When aqueous [Hf(CHO2)(OH)3(H2O)2] (octahedral, singlet, ligand bound by 1 carboxyl O; ligand, in any protonation state: formate) is calculated with ωB97M-V/SMD//B3LYP-D4 with 12 explicit outer waters, the total IAO charge of the explicit outer hydration shell is 0.09 e.

When aqueous [HfCl2(OH)2(H2O)2] (octahedral, singlet) is calculated with ωB97M-V/SMD//B3LYP-D4 with 12 explicit outer waters, the total IAO charge of the explicit outer hydration shell is 0.28 e.

We ran ωB97M-V/SMD//B3LYP-D4 with 12 explicit outer waters on [Hf(H₃SiO₄)(OH)₃(H₂O)₂] in aqueous solution (octahedral, singlet, ligand bound by 1 O, protonated at O ×3; ligand, in any protonation state: silicate) and found that its total IAO charge of the explicit outer hydration shell is 0.18 e.

We ran ωB97M-V/SMD//B3LYP-D4 with 12 explicit outer waters on aqueous [ZnBr(H2O)5]⁺ (octahedral, singlet) and found that its total IAO charge of the explicit outer hydration shell is 0.38 e.

We ran ωB97M-V/SMD//B3LYP-D4 with 12 explicit outer waters on [GeF₂(OH)₂(H₂O)₂] in aqueous solution (oct., spin mult. 1) and found that its total IAO charge of the explicit outer hydration shell is 0.15 e.

When [PbCl(OH)(H₂O)₂] in aqueous solution (sawhorse structure, 2S + 1 = 1) is calculated with ωB97M-V/SMD//B3LYP-D4 with 12 explicit outer waters, the total IAO charge of the explicit outer hydration shell is -0.07 e.

We ran ωB97M-V/SMD//B3LYP-D4 with 12 explicit outer waters on the aqueous [Zn(CN)(H₂O)₅]⁺ ion (octahedral, singlet, ligand bound by 1 C; ligand, in any protonation state: cyanide) and found that its total IAO charge of the explicit outer hydration shell is 0.34 e.

When the aqueous [Cu(C₂H₅O₇P₂)(H₂O)₄]⁻ ion (square pyramidal, doublet, ligand bound by 1 phosphoryl O, protonated at alcohol O and phosphoryl O; ligand, in any protonation state: 1-hydroxyethane-1,1-diphosphonate) is calculated with ωB97M-V/SMD//B3LYP-D4 with 12 explicit outer waters, the total IAO charge of the explicit outer hydration shell is -0.18 e.

When [WO₂(H₂PO₄)(OH)(H₂O)₂] in aqueous solution (octahedral, singlet, ligand bound by 1 phosphoryl O, protonated at phosphoryl O ×2; ligand, in any protonation state: phosphate) is calculated with ωB97M-V/SMD//B3LYP-D4 with 12 explicit outer waters, the total IAO charge of the explicit outer hydration shell is 0.27 e.

When [Ga(C₇H₆N₂)(H₂O)₅]³⁺(aq) (octahedral, singlet, ligand bound by 1 ring N, protonated at ring N; ligand, in any protonation state: benzimidazole) is calculated with ωB97M-V/SMD//B3LYP-D4 with 12 explicit outer waters, the total IAO charge of the explicit outer hydration shell is 0.88 e.

We ran ωB97M-V/SMD//B3LYP-D4 with 12 explicit outer waters on aqueous [InCl(H2O)5]²⁺ (octahedral, singlet) and found that its total IAO charge of the explicit outer hydration shell is 0.77 e.

When the aqueous [In(HO₂)(OH)(H₂O)₄]⁺ ion (octahedral, singlet, ligand bound by 1 O, protonated at O; ligand, in any protonation state: peroxide) is calculated with ωB97M-V/SMD//B3LYP-D4 with 12 explicit outer waters, the total IAO charge of the explicit outer hydration shell is 0.31 e.

When the [Fe(C₅H₉NO₂)(OH)(H₂O)₄]²⁺ complex in water (octahedral, sextet, ligand bound by 1 carboxyl O, protonated at amine N; ligand, in any protonation state: L-prolinate) is calculated with ωB97M-V/SMD//B3LYP-D4 with 12 explicit outer waters, the total IAO charge of the explicit outer hydration shell is 0.44 e.

When aqueous [Pb(NO3)(OH)(H2O)3] (pentagonal pyramidal, singlet, ligand bound by 2 O; ligand, in any protonation state: nitrate) is calculated with ωB97M-V/SMD//B3LYP-D4 with 12 explicit outer waters, the total IAO charge of the explicit outer hydration shell is 0.00 e.

When the aqueous [VO₂(H₃SiO₄)(OH)]⁻ ion (tetrahedral, singlet, ligand bound by 1 O, protonated at O ×3; ligand, in any protonation state: silicate) is calculated with ωB97M-V/SMD//B3LYP-D4 with 12 explicit outer waters, the total IAO charge of the explicit outer hydration shell is -0.06 e.

We ran ωB97M-V/SMD//B3LYP-D4 with 12 explicit outer waters on aqueous [MoO3Cl2(H2O)]²⁻ (octahedral, singlet) and found that its total IAO charge of the explicit outer hydration shell is -0.39 e.